Q: What does GFN1-xTB (tight binding) give for CaF2-type cobalt disilicide (-3% biaxial strain parallel to (001))?
A: The strain energy per atom is 10.40 meV/atom and the average in-plane stress (tensile positive) is -4.111 GPa.

Task: estimate the GGA-PBE result for Pb₂SbNbO₆ in Amm2 (+2.4% biaxial strain parallel to (001)).
Answer: average electron effective mass 0.52 m₀

Q: What does GGA-PBEsol give for Ti₂GeO₆ in C2?
A: The volume per atom is 17.0 Å^3/atom.

Q: What does GGA-PBEsol give for a freestanding sheet of platinum dioxide (under an in-plane biaxial strain of -1.6%)?
A: The wavenumber of the lowest-lying optical phonon at the Brillouin zone centre (negative if imaginary) is 509.0 cm-1.

Task: estimate the HSEsol result for a freestanding sheet of bismuth sulfobromide (under an in-plane biaxial strain of +0.75%).
Answer: electron affinity χ 5.12 eV

Q: What does r²SCAN give for TiSiC₂ in R3m (+2% biaxial strain parallel to (0001))?
A: The volume per atom is 12.1 Å^3/atom.

Task: estimate the PET-OMat-S (machine-learned potential) result for Fe₄PbSi₃ in R3.
Answer: G_VRH 57.90 GPa, E_Hill 151.1 GPa, single-crystal elastic constant C11 220.1 GPa, single-crystal elastic constant C12 83.70 GPa, single-crystal elastic constant C13 83.72 GPa and single-crystal elastic constant C33 220.5 GPa

Task: estimate the AM05 result for Ni₃CuIn₂ in P6̄m2.
Answer: average DOS within approximately ±0.2 eV of the Fermi level 0.525 states/eV per atom